When Fe2Co3Mn4 (C2/m) (in the unit cell of Fe2Co3Pt4) is calculated with DFT-HSE06, the theoretical band-gap energy is 0.00 eV.
We ran DFT-HSE06 on KHBr2 (R-3m) and found that its average volume per atom is 37.4 Å³ per atom.
When Rb4CdAs2 (R-3m) is calculated with PET-OMAD-S+D3(BJ) (machine-learned potential) (remark: without LO-TO splitting), the highest Γ-point phonon frequency is 268 cm-1.
We ran mBEEF on Sn7C (Pm) (remark: doubtful: it includes the strain energy of another functional's geometry) and found that its formation energy is 0.42 eV/atom.